Simulation summary

A Ga atom (bonded to 4 O; 3.19 Å from the defect) at an O vacancy holding one H (charge +1; as H on metal; the missing O was bonded to 1 In, 1 Ga and 1 Zn; nearest metals Ga at 2.0 Å, In at 2.3 Å, Zn at 2.5 Å, Ga at 2.8 Å and Ga at 3.2 Å) in amorphous InGaZnO<sub>4</sub> (a-InGaZnO<sub>4</sub>) was studied in HSE06 on r²SCAN geometries (remark: such values missed their lab check; a learned potential made the glass), where its ⁷¹Ga QCC (C_Q) equals -20.3 MHz.

Within r²SCAN+rVV10, TiCl4 adsorbed on a full inhibitor layer of butanethiol (bound by BuSH → C4H9S* + ½ H2; 5.6 per nm²), less one molecule per cell, on bare TiN(100) (1.78 nm² cell) (remark: not checked against measurements; its electronic state is in doubt; the reference layer relaxed to a lower form) is found to have an energy change on adsorption of the intact molecule (negative if bound) of -0.46 eV.